DFT results

Within the study of a defect (r²SCAN, against HSE06's band edges, with one trapped carrier's self-interaction removed), a Mg interstitial in Bi7Ta3O18 [P1] is found to have a defect formation energy for a midgap Fermi level, minimized over the allowed atomic chemical potentials of 0.98 eV and an interstitial E_f at E_F = E_g/2 (elemental chemical potential) of -2.80 eV.
Interstitial Br in GaAlAsP [R3m] was studied in the study of a defect (r²SCAN, against HSE06's band edges), where its defect formation energy for a midgap Fermi level, minimized over the allowed atomic chemical potentials equals 4.53 eV and its interstitial E_f at E_F = E_g/2 (elemental chemical potential) equals 3.31 eV.
Na at the Cd position in ordered Cd0.75Zn0.25Te [I-42m] was studied in the study of a defect (r²SCAN+rVV10, against HSE06's band edges), where its defect formation energy for a midgap Fermi level, minimized over the allowed atomic chemical potentials equals 0.45 eV.
Within the study of a defect (r²SCAN+rVV10, against HSE06's band edges), a Be interstitial in Bi4As2S3 [P-3m1] is found to have a defect formation energy for a midgap Fermi level, minimized over the allowed atomic chemical potentials of 0.01 eV and an interstitial E_f at E_F = E_g/2 (elemental chemical potential) of -1.71 eV.
Within the study of a defect (r²SCAN, against HSE06's band edges), Co at the Si position in Cu2ZnSiTe2Se2 [C2] is found to have a defect formation energy for a midgap Fermi level, minimized over the allowed atomic chemical potentials of 1.00 eV.
Interstitial H in Sr3B2N4 [Pm-3m] was studied in the study of a defect (r²SCAN+rVV10, against HSE06's band edges), where its defect formation energy for a midgap Fermi level, minimized over the allowed atomic chemical potentials equals 0.54 eV.
Within the study of a defect (r²SCAN+rVV10, against HSE06's band edges), an Al interstitial in Cd2Sn2Sb3As [C2] is found to have a defect formation energy for a midgap Fermi level, minimized over the allowed atomic chemical potentials of 2.48 eV and an interstitial E_f at E_F = E_g/2 (elemental chemical potential) of 1.57 eV.
A S interstitial in Al2Si2O7 [C2/c] was studied in the study of a defect (r²SCAN, against HSE06's band edges), where its defect formation energy for a midgap Fermi level, minimized over the allowed atomic chemical potentials equals 3.63 eV and its interstitial E_f at E_F = E_g/2 (elemental chemical potential) equals 3.63 eV.
Within the study of a defect (r²SCAN, against HSE06's band edges), C at the N position in Ga7BN8 [Cm] is found to have a defect formation energy for a midgap Fermi level, minimized over the allowed atomic chemical potentials of 1.54 eV.
Within the study of a defect (r²SCAN, against HSE06's band edges), an Al interstitial in α-Bi2Mo3O12 is found to have a defect formation energy for a midgap Fermi level, minimized over the allowed atomic chemical potentials of 0.51 eV and an interstitial E_f at E_F = E_g/2 (elemental chemical potential) of -5.55 eV.
A H interstitial in BiSbTe3 [P2/m] was studied in the study of a defect (r²SCAN+rVV10, against HSE06's band edges), where its defect formation energy for a midgap Fermi level, minimized over the allowed atomic chemical potentials equals 1.60 eV.
Within the study of a defect (r²SCAN+rVV10, against HSE06's band edges), a H interstitial in PbS [Cmcm] is found to have a defect formation energy for a midgap Fermi level, minimized over the allowed atomic chemical potentials of 1.19 eV.
Within the study of a defect (r²SCAN+rVV10, against HSE06's band edges), a Be interstitial in Ag2HgGeTe2Se2 [C2] is found to have a defect formation energy for a midgap Fermi level, minimized over the allowed atomic chemical potentials of 1.53 eV and an interstitial E_f at E_F = E_g/2 (elemental chemical potential) of 0.06 eV.
Within the study of a defect (r²SCAN, against HSE06's band edges), Ga on Ti's site in brookite TiO2 [Pbca] is found to have a defect formation energy for a midgap Fermi level, minimized over the allowed atomic chemical potentials of 0.72 eV and a ΔH_f of the defect at E_F = E_VBM + E_g/2 on its energetically preferred site, in its most favorable growth limit of 0.72 eV.
Within the study of a defect (r²SCAN, against HSE06's band edges), a Mg interstitial in 3C-SiC is found to have a defect formation energy for a midgap Fermi level, minimized over the allowed atomic chemical potentials of 4.53 eV and an interstitial E_f at E_F = E_g/2 (elemental chemical potential) of 4.53 eV.
Within the study of a defect (r²SCAN, against HSE06's band edges), a Mg interstitial in SrCaZn2As3 [C2/m] is found to have a defect formation energy for a midgap Fermi level, minimized over the allowed atomic chemical potentials of 2.27 eV and an interstitial E_f at E_F = E_g/2 (elemental chemical potential) of 0.76 eV.
Within the study of a defect (r²SCAN, against HSE06's band edges), a Cu interstitial in La3GaO6 [Cmc2_1] is found to have a defect formation energy for a midgap Fermi level, minimized over the allowed atomic chemical potentials of 2.16 eV and a Cu_i formation energy (E_F at midgap, elemental Cu reference) of 2.16 eV.
Interstitial O in Sn5Se4 [P21/c] was studied in the study of a defect (r²SCAN+rVV10, against HSE06's band edges), where its defect formation energy for a midgap Fermi level, minimized over the allowed atomic chemical potentials equals 0.93 eV and its interstitial E_f at E_F = E_g/2 (elemental chemical potential) equals -2.00 eV.
A Li interstitial in ordered Ge0.125Si0.875 [P-43m] was studied in the study of a defect (r²SCAN, against HSE06's band edges), where its defect formation energy for a midgap Fermi level, minimized over the allowed atomic chemical potentials equals 0.49 eV and its interstitial E_f at E_F = E_g/2 (elemental chemical potential) equals -0.12 eV.
As at the Se position in Na2Re3Se6 [C2/c] was studied in the study of a defect (r²SCAN+rVV10, against HSE06's band edges), where its defect formation energy for a midgap Fermi level, minimized over the allowed atomic chemical potentials equals 0.34 eV.
Within the study of a defect (r²SCAN, against HSE06's band edges), Po at the Ti position in cubic SrTiO3 [Pm-3m] is found to have a defect formation energy for a midgap Fermi level, minimized over the allowed atomic chemical potentials of 1.42 eV.
Interstitial F in Mg3HgTe4 [P-43m] was studied in the study of a defect (r²SCAN+rVV10, against HSE06's band edges), where its defect formation energy for a midgap Fermi level, minimized over the allowed atomic chemical potentials equals 1.08 eV and its interstitial E_f at E_F = E_g/2 (elemental chemical potential) equals -3.74 eV.
Within the study of a defect (r²SCAN+rVV10, against HSE06's band edges), As at the Se position in ordered CdTe0.75Se0.25 [Pmm2] is found to have a defect formation energy for a midgap Fermi level, minimized over the allowed atomic chemical potentials of 0.50 eV.
Within the study of a defect (r²SCAN, against HSE06's band edges), interstitial Br in gamma-Y2Si2O7 [P21/c] is found to have a defect formation energy for a midgap Fermi level, minimized over the allowed atomic chemical potentials of 3.79 eV and an interstitial E_f at E_F = E_g/2 (elemental chemical potential) of 2.71 eV.
Within the study of a defect (r²SCAN, against HSE06's band edges), a H interstitial in Cu2Al2TeS3 [C2] is found to have a defect formation energy for a midgap Fermi level, minimized over the allowed atomic chemical potentials of 1.74 eV.
Within the study of a defect (r²SCAN, against HSE06's band edges), an Au interstitial in Ruddlesden–Popper Sr4Ti3O10 is found to have a defect formation energy for a midgap Fermi level, minimized over the allowed atomic chemical potentials of 4.14 eV and an interstitial E_f at E_F = E_g/2 (elemental chemical potential) of 4.14 eV.
Within the study of a defect (r²SCAN, against HSE06's band edges), an Ag interstitial in baddeleyite-type TaON is found to have a defect formation energy for a midgap Fermi level, minimized over the allowed atomic chemical potentials of 4.97 eV and an Ag_i formation energy (E_F at midgap, elemental Ag reference) of 4.97 eV.
Within the study of a defect (r²SCAN+rVV10, against HSE06's band edges), a S interstitial in Cu2CdGeTe3Se [Cm] is found to have a defect formation energy for a midgap Fermi level, minimized over the allowed atomic chemical potentials of 1.87 eV and an interstitial E_f at E_F = E_g/2 (elemental chemical potential) of 1.24 eV.
Within the study of a defect (r²SCAN+rVV10, against HSE06's band edges), Bi at the Se position in MoSeS [P-3m1] is found to have a defect formation energy for a midgap Fermi level, minimized over the allowed atomic chemical potentials of 0.71 eV.
Within the study of a defect (r²SCAN+rVV10, against HSE06's band edges), a H interstitial in Ag2In2Se3S [C2] is found to have a defect formation energy for a midgap Fermi level, minimized over the allowed atomic chemical potentials of 1.11 eV.
Interstitial B in Mg3CdTe4 [P-43m] was studied in the study of a defect (r²SCAN+rVV10, against HSE06's band edges), where its defect formation energy for a midgap Fermi level, minimized over the allowed atomic chemical potentials equals 4.59 eV and its interstitial E_f at E_F = E_g/2 (elemental chemical potential) equals 4.59 eV.
Na at the Mg position in Ca2MgO3 [P-3m1] was studied in the study of a defect (r²SCAN, against HSE06's band edges, with one trapped carrier's self-interaction removed), where its defect formation energy for a midgap Fermi level, minimized over the allowed atomic chemical potentials equals -1.16 eV and its ΔH_f of the defect at E_F = E_VBM + E_g/2 on its energetically preferred site, in its most favorable growth limit equals -1.16 eV.